Simulation summary

compound & space group & case & functional & remark & result \\
\hline
cubic indium monoarsenide & F$\bar{4}$3m & uniaxial tension along [100] superimposed on a constant hydrostatic pressure of 8 GPa, other stress components relaxed, stress and strain relative to the hydrostatic state & DFT-r2SCAN & past the first instability in r2SCAN & strain enthalpy (at 20% tensile strain) 191.0 meV/atom; strain enthalpy (at 22.5% tensile strain) 243.0 meV/atom; strain enthalpy (at 25% tensile strain) 299.1 meV/atom; strain enthalpy (at 27.5% tensile strain) 357.3 meV/atom; strain enthalpy (at 30% tensile strain) 416.2 meV/atom; strain enthalpy (at 31.2% tensile strain) 445.0 meV/atom \\
tetragonal niobium trialuminide & I4/mmm & D022 structure, uniaxial tension along [100] at a constant hydrostatic pressure of 4 GPa, all other stress components relaxed, stress and strain measured from the hydrostatic state & DFT-r2SCAN & past the first instability in r2SCAN & strain enthalpy (at 15% tensile strain) 213.6 meV/atom; strain enthalpy (at 16.2% tensile strain) 243.4 meV/atom; strain enthalpy (at 17.5% tensile strain) 270.1 meV/atom \\
cubic niobium(III) nitride & Fm$\bar{3}$m & uniaxial tension along [111] superimposed on a constant hydrostatic pressure of 8 GPa, other stress components relaxed, stress and strain relative to the hydrostatic state & DFT-r2SCAN & in r2SCAN the structure is unstable, or nearly so, even before it's strained & strain enthalpy (at 40% tensile strain) 1047.6 meV/atom; strain enthalpy (at 42.5% tensile strain) 1187.4 meV/atom; strain enthalpy (at 45% tensile strain) 1331.5 meV/atom; strain enthalpy (at 47.5% tensile strain) 1478.4 meV/atom; strain enthalpy (at 50% tensile strain) 1626.5 meV/atom; strain enthalpy (at 52.5% tensile strain) 1775.0 meV/atom \\
cubic scandium trialuminide & Pm$\bar{3}$m & L12 structure, P = 8 GPa held constant, [100] uniaxial tension, other stresses relaxed, stress and strain zeroed at the hydrostatic state & DFT-r2SCAN & - & strain enthalpy (at 1% tensile strain) 1.1 meV/atom; strain enthalpy (at 2.5% tensile strain) 6.9 meV/atom; strain enthalpy (at 5% tensile strain) 26.6 meV/atom; strain enthalpy (at 7.5% tensile strain) 57.2 meV/atom; strain enthalpy (at 10% tensile strain) 96.6 meV/atom; strain enthalpy (at 12.5% tensile strain) 142.2 meV/atom \\
tetragonal tantalum trialuminide & I4/mmm & D022 structure, uniaxial tension along [001] at a constant hydrostatic pressure of 4 GPa, all other stress components relaxed, stress and strain measured from the hydrostatic state & DFT-r2SCAN & past the first instability in r2SCAN & strain enthalpy (at 17.5% tensile strain) 334.0 meV/atom; strain enthalpy (at 20% tensile strain) 414.9 meV/atom; strain enthalpy (at 22.5% tensile strain) 498.7 meV/atom; strain enthalpy (at 25% tensile strain) 583.9 meV/atom; strain enthalpy (at 27.5% tensile strain) 669.4 meV/atom; strain enthalpy (at 30% tensile strain) 754.2 meV/atom \\
cubic zirconium(III) nitride & Fm$\bar{3}$m & uniaxial tension along [111] superimposed on a constant hydrostatic tensile stress of 2 GPa, other stress components relaxed, stress and strain relative to the hydrostatic state & DFT-r2SCAN & past the first instability in r2SCAN & strain enthalpy (at 35% tensile strain) 1238.7 meV/atom; strain enthalpy (at 37.5% tensile strain) 1393.0 meV/atom; strain enthalpy (at 40% tensile strain) 1550.7 meV/atom; strain enthalpy (at 42.5% tensile strain) 1710.0 meV/atom; strain enthalpy (at 45% tensile strain) 1869.6 meV/atom; strain enthalpy (at 47.5% tensile strain) 2027.2 meV/atom \\